Mn/InSe monolayer with one upper-face Se monovacancy (one Mn atom, no substrate) by r2SCAN+rVV10 (remark: this method missed its lab check) => saddle-point energy for permeation relative to the free atom -1.40 eV, ΔETS for passing through the sheet (ref. bulk Mn) 2.05 eV, ΔETS for passing through the sheet (ref. adatom on pristine sheet) -0.68 eV
VSi2 (space group P6222), interstitial O, another low site, O next to 2 Si and 1 V, 1.39 Å from the nearest ideal Si site by r2SCAN+rVV10 on rescaled r2SCAN geometries (remark: not checked against measurements) => energy above the r2SCAN ground-state configuration (O coordinated by 2 Si and 2 V, ZPE not included) 0.05 eV
initially bare Si₀.₅Ge₀.₅(100)-p(2×2) with buckled dimers after adsorption of 1.6 H per nm², removal of one surface atom as GeH(g), 1.23 nm² slab cell by rev-vdW-DF2//r2SCAN+rVV10 (remark: not checked against measurements; an upper bound; one random arrangement of the alloy) => E_rem, lowest value among the sites found, any ligands sourced from the surface 5.17 eV
4H-silicon carbide, C vacancy paired with antisite Si on the C sublattice, kk configuration on C sites, total magnetic moment 0 μ_B for q = +2 and 1 μ_B for q = +1 by r2SCAN (remark: such values missed their lab check) => emission linewidth at 0 K for electron capture by the +2 charge state 0.36 eV
rhombohedral Bi2Te3 (space group R-3m), Li on Bi's site by DD-RSH-CAM (remark: a further charge may be stable; this method missed its lab check) => max. stable charge state q 0.00 e, minimum stable charge state -2 e
ZrO₂ with the monoclinic P21/c structure and dual cation substitution by Sr (6.25%) and W (6.25%), σ = 0, single SQS configuration, Zr₂₈Sr₂W₂O₆₄ by HSE06 => direction-averaged clamped-strain static permittivity 22.4, smallest principal static relative permittivity, strain-clamped 17.8, ε2^S (static, ε1^S ≤ ε2^S ≤ ε3^S, principal values) 23.0, maximum principal value of the clamped static dielectric tensor (constant strain) 26.3
amorphous In-Ga oxide (In:Ga = 1:5), Ga atom (bonded to 4 O; 2.23 Å from the defect) at an O vacancy with two H 4.2 and 7.2 Å away (charge +2; as one H on metal and a hydroxyl; the missing O was bonded to 3 Ga; the metals nearest to the vacant site are Ga at 1.9 Å, Ga at 2.2 Å, Ga at 2.3 Å, Ga at 3.0 Å and Ga at 3.0 Å) by r2SCAN (remark: such values missed their lab check; a learned potential made the glass; the sign means little, as η is near 1) => ⁷¹Ga quadrupolar coupling constant C_Q 10.3 MHz, asymmetry parameter η of the electric field gradient tensor 0.92
sphalerite-structure GaN:(Ca,Nb) with 25 at.% Ca and 12.5 at.% Nb relative to all cations, σ = 0, single SQS configuration, Ga₃₀Ca₁₂Nb₆N₄₈ by PBEsol (remark: not checked against measurements) => a 4.714 Å
low quartz (silicon dioxide), substitutional S on the O site paired with substitutional P on the Si site, charge 0, spin 1/2, about C1 symmetry, nucleus: O with 1 P at 1.63 Å and 1 Si at 1.64 Å, 1.63 Å from the atom with the most spin by r2SCAN on HSE06 geometries (remark: this charge is never the stable one; in a test radical the isotropic part was over 25% off the all-electron value) => isotropic ¹⁷O hyperfine constant A_iso -98.2 MHz, ¹⁷O anisotropic hfi parameter (A∥ − a)/2 -26.7 MHz
a-Ga-Zn-O (cation ratio Ga:Zn = 5:1), O atom (bonded to 3 Ga at 1.85 to 2.06 Å), quenched sample no. 4, free of defects by HSE06 on r2SCAN geometries (remark: such values missed their lab check; a learned potential made the glass) => ¹⁷O NMR quadrupolar coupling parameter C_Q 5.45 MHz
In-Ga-Zn oxide (amorphous, 1:1:2 metal atomic ratio), O atom (bonded to 1 In and 3 Zn; 2.56 Å from the defect) at an O vacancy with one H 2.1 Å away (charge -1; as H on metal; the missing O was bonded to 1 Ga and 3 Zn; the metals nearest to the vacant site are Ga at 1.5 Å, Zn at 1.7 Å, Zn at 1.8 Å, Zn at 2.0 Å and Zn at 3.3 Å) by r2SCAN (remark: not checked against measurements; a learned potential made the glass; it may ionize in a larger cell; metals trap two of the electrons, and in HSE06 such forms are almost never as stable as charge +1; without the cell's charged background, about 0.2 eV higher per unit of positive charge; with the core hole its sign may differ) => initial-state O 1s binding energy relative to the average for oxygen in the defect-free film -0.50 eV, initial-state oxygen 1s core-electron binding energy minus that of the same atom without the defect -0.22 eV
Y-doped monoclinic HfO₂ (P21/c) with Y on 6.25% of cation sites and charge-compensating vacancies on 1.56% of O sites, +1% biaxial strain relative to the polar phase's (111) plane, lowest-energy orientation for this phase, one Hf₃₀Y₂O₆₃ SQS cell by HSE06 on r2SCAN+rVV10 geometries (remark: not checked against measurements) => ΔE vs. polar Pca21 film 44.5 meV per formula unit
IrF₆(a) → IrF₅(a) + F(a) on the Ir(211) surface with a preadsorbed hydrogen density of 5.5 atoms/nm², slab cell with a surface area of 1.09 nm² by optB88-vdW//rev-vdW-DF2 (remark: the same calculation in rev-vdW-DF2 missed its lab check on clean surfaces' barriers) => barrier height from the adsorbed reactant to the transition state 0.33 eV, Ea,app (from the gas-phase reactant) -1.94 eV
gaseous WO(OMe), name: methoxooxotungsten by binary-encounter-Bethe (BEB) theory on G0W0 levels//ωB97X-D3(BJ) (remark: not checked against measurements) => total EI cross section (70 eV) 11.9 Å², total EI cross section (100 eV) 11.7 Å², total EI cross section (200 eV) 9.60 Å², total EI cross section (500 eV) 5.79 Å², total EI cross section (1000 eV) 3.55 Å²
the reaction Co(tmeda)Cl2* → CoCl2* + tmeda* on Co/Si-terminated CoSi(100) precovered with 14.1 Si per nm², 1.56 nm² cell, tmeda: tetramethylethylenediamine by RPBE//rev-vdW-DF2 (remark: the surface itself rearranges; a lower path, on which other bonds change too, may exist; only an estimate, as no saddle converged; further bonds break past the saddle) => Ea,app (from the gas-phase reactant) 0.28 eV
O-site F dopant in amorphous InGaZnO (In/Ga/Zn = 4/1/1), at an O site with original In–O bond lengths of 2.05, 2.18, 2.26 and 2.46 Å by DD-PBE0 (remark: a learned potential made the glass; not checked against measurements; one site in one model) => Fermi level, counted upwards from the conduction band minimum, at which the ion takes two electrons and parts into a neutral O vacancy and a distant ion (charge +1) 0.71 eV
amorphous In-Ga-Zn oxide (In:Ga:Zn = 5:1:6), O atom (neighbours Zn at 1.96 Å (which has 4 O), Zn at 1.98 Å (4 O), Zn at 2.03 Å (5 O), In at 2.14 Å (5 O)), defect-free, quenched sample 7, 1 eV broadening, energy scale calibrated to ZnO's measured peak by r2SCAN with a full core hole (remark: such values missed their lab check; a learned potential made the glass) => O K-edge absorption onset at a cross section of 0.25 Mb 532.20 eV, E_centroid (O K-edge XAS, 528–548 eV) 538.75 eV, location of the 1st of 2 maxima in the O K-edge absorption cross-section 534.2 eV, O K-edge XAS peak position (peak 2 of 2) 546.8 eV
α-aluminum oxide (space group R3̄c), substitutional N on the O site paired with substitutional Ge on the Al site, charge +1, spin 1/2, about C1 symmetry, nucleus: Al with 5 O at 1.82 to 1.98 Å and 1 N at 2.05 Å, 2.05 Å from the atom with the most spin by HSE06 => Voronoi atomic spin population ρ 0.006 electrons, spin-up minus spin-down p occupation in the atom's PAW sphere 0.001 electrons, d-projected spin magnetization within the atom's PAW sphere 0.002 electrons
CH₃CH(CH₃)CH₃* → CH₃CH(CH₂)CH₃* + H* on Al/Cu-terminated θ-CuAl₂(101) by r2SCAN+rVV10//rev-vdW-DF2 (remark: the same calculation in rev-vdW-DF2 missed its lab check) => barrier height from the adsorbed reactant to the transition state 1.52 eV, Ea,app (from the gas-phase reactant) 1.18 eV
organosilicate glass (SiCOH) with one methyl group to each Si (modelled as Si22C22O33H66), reaction Si-O + H2S → Si-SH + H-O of one molecule with one Si-O bond, at one 1.61 Å bond picked as typical, with the attacked Si bonded to 3 O and 1 C, and the leaving O to 2 Si at an angle of 149° to the bond by r2SCAN+rVV10 (remark: the glass is a bond-switching model; rough, as the saddle's unstable mode wasn't resolved; a higher saddle may lie on the way) => transition-state ΔZPE with respect to the free molecule and the bare glass 0.12 eV
OH/Si(111) at 1 ML coverage (one OH atop each surface Si), band of the Si-O stretch of OH bonded to Si (5 modes per cell) at the reacting site before the step O-H* + MoO2Cl2 → O-MoO2Cl* + HCl, 1.2 nm² per periodic cell by r2SCAN+rVV10 (remark: an idealized termination) => min. harmonic freq. in the band 796 cm-1, position of the band's highest-lying mode in the harmonic approximation 834 cm-1
mono-Br-terminated Ge(100)-(2×1) (one Br bonded to each dimer atom), etch step (*Ge)2GeBr2 + Br(g) → (*Ge)GeBr3 + *Ge• (Br• breaking the Ge-Ge back bond; once the site has reacted with 1 Br2), 1.28 nm² slab cell by rev-vdW-DF2//r2SCAN+rVV10 (remark: not checked against measurements; includes the strain of a crowded layer; one ligand starts as a bridge to another atom; other bonds change too; without the halogen atom's spin-orbit coupling) => ΔE_rxn (separated reactants → product, most favourable site found) -1.40 eV
a-Ga-Zn-O (cation ratio Ga:Zn = 1:2), O atom (bonded to 1 Ga and 3 Zn; 2.87 Å from the defect) at interstitial H (charge -1; as a hydroxyl; nearest metals Ga at 2.3 Å, Zn at 2.4 Å, Zn at 2.6 Å, Zn at 2.7 Å and Zn at 3.0 Å) by r2SCAN (remark: such values missed their lab check; a learned potential made the glass; metals trap two of the electrons, and in HSE06 such forms are almost never as stable as charge +1; includes a lasting rearrangement of the glass) => ¹⁷O NMR quadrupolar coupling parameter C_Q -3.13 MHz, asymmetry parameter η of the electric field gradient tensor 0.10
gaseous Si(SH)3, name: tris(sulfanyl)silicon by binary-encounter-Bethe (BEB) theory on G0W0 levels//ωB97X-D3(BJ) (remark: not checked against measurements) => total EI cross section (70 eV) 16.3 Å², total EI cross section (100 eV) 15.0 Å², total EI cross section (200 eV) 11.1 Å², total EI cross section (500 eV) 6.10 Å², total EI cross section (1000 eV) 3.60 Å²